Formula, Symmetry, System, lab value, Functional, Computed band gap [eV]
tetragonal ordered Sn0.5Si0.5C, "P-4m2, no. 115", -, -, LDA, 1.10
zinc-blende CdTe, F-43m, -, band gap 1.4 eV (p-type electrode), r2SCAN, 1.15
tetragonal ordered ZnS0.5Se0.5, "P-4m2, no. 115", -, -, WC, 1.49
Pb2HfSnO6, Pmm2, -, -, PBE, 1.97
monoclinic Pb2KCs3O6, "Pm, no. 6", -, -, HSE03, 2.62
rhombohedral Sb2SSeTe, "R3m, no. 160", -, -, HSE06@PBE, 0.79
orthorhombic Mg2Ge2C2SeS, "Fmm2, no. 42", -, -, HSE06@PBE, 1.23
hexagonal MoSi2(11-20) slab, -, 8.4 Å film, -, r2SCAN+D3(BJ), 0.00
SnF4, I4/mmm, -, -, HSE06@PBE, 5.53
hexagonal ordered CaCl1.5Br0.5(11-20) slab, "P-6m2, no. 187", 7.1 Å film, -, PBE0@PBE, 6.18
orthorhombic MoW2Si6(100) slab, "Fmmm, no. 69", 9.1 Å film, -, PBE, 0.00
ZrSSe, R3m, "sheet, 3 layers", "ZrSSe (P-3m1): band gap 1.46 eV (single crystal, n-type, approximate)", LDA, 0.22
diamond-cubic Ge, Fd-3m, -, -, optB86b-vdW, 0.00
Al3BN4, P-43m, -, -, r2SCAN, 3.97
orthorhombic LiNa2S3, "Amm2, no. 38", -, -, r2SCAN, 0.83
YAuTi2O6, Pmn21, -, -, PBE, 1.21
monoclinic ordered MoS0.5Se1.5, "P2/m, no. 10", -, -, GLLB-SC, 1.26
KRbAu2, Fm-3m, "(110) surface, 8.7 Å film", -, PBE, 0.71
CeTe, Pm-3m, -, -, HSE06, 0.00
Bi2Se2Te, -, 2D form, -, WC, 1.01
SnHfO4, I41md, "(110) surface, 9.7 Å film", -, r2SCAN, 3.00
BiSbSeS2, -, 2D form, -, HSE06, 1.40
orthorhombic Ga3Nb, "Fmmm, no. 69", -, -, PBE, 0.00
orthorhombic ordered W0.5Mo0.5O3, "Pmn2_1, no. 31", "2D form, 2 layers", -, r2SCAN+rVV10, 1.71